compound	space group	system	theory	remark	surface energy [J/m2]
(NH4)2CsAgZn4F12	Pm	(010) facet	DFT-r2SCAN	-	0.40
Lu2Hf3N6	C2/m	(10-1) facet	DFT-r2SCAN	-	1.33
MgCo2Ga4Ge	P2	(111) surface, no spin	r²SCAN+rVV10	-	1.23
Al3TaW3N8	P63/mmc	(0001) surface	DFT-r2SCAN	may be polar	3.45
AgCu9Be5Si5Te20	I-4	(310) surface	r²SCAN+rVV10	may be polar	0.55
InSb2Se3S3	P-3m1	(11-22) surface	r²SCAN+rVV10	-	0.40
Ni2In2Sn	P3m1	(11-20) facet, spin-paired calculation	DFT-r2SCAN	-	0.83
KB3C2N2	P-6	(0001) facet	r²SCAN+rVV10	may be polar	0.40
TlBi7In3IrTa4O28	P1	(011) facet	DFT-r2SCAN	-	0.89
CsRbPdGe2	P-1	(010) facet	DFT-PBEsol	-	0.22
SrWO4	P21/c	(100) facet	r²SCAN+rVV10	-	0.53
Ge2AsTe3	Immm	(013) facet	r²SCAN+rVV10	perhaps lowered by a distortion	0.28
Ho2ScNi2	R-3	(11-20) surface, no spin	DFT-r2SCAN	-	1.24
LiBiTeSe	R3m	(0001) facet	r²SCAN+rVV10	-	0.35
Cu2Ga4O7	C2/m	(511) surface	r²SCAN+U+rVV10	-	1.29
Fe3ZnC	R-3m	(0001) facet	DFT-r2SCAN	-	2.35
YGaF6	R-3	(01-12) facet	r²SCAN+rVV10	-	0.79
Pt9Al	P-1	(02-1) facet	DFT-r2SCAN	-	1.67
Ca2MgPd13Si2	P4mm	(113) surface	DFT-r2SCAN	-	1.44
Ca5Si3	P63/mcm	(30-34) facet	DFT-r2SCAN	-	0.65
Ho2ScHfRe6Os2	P3m1	(01-11) facet	DFT-PBEsol	-	2.82
Ni2ZnGa	Fm-3m	(211) surface, no spin	DFT-r2SCAN	-	1.77
Pt2ZrAl	P63/mmc	(21-30) facet	DFT-PBEsol	-	2.16
Ti2VO6	P42/mnm	(210) facet	r²SCAN+U+rVV10	may be polar	1.21